Compound	Space group	Case	Theory	Bond length r(O–Ti) in the defect centre [angstrom]
2H-MoS2	P63/mmc, no. 194	Ti_Mo-O_S complex, 2H phase, experimental lattice parameters, -1 charge state, Cs symmetry	DFT (PBEsol)	2.004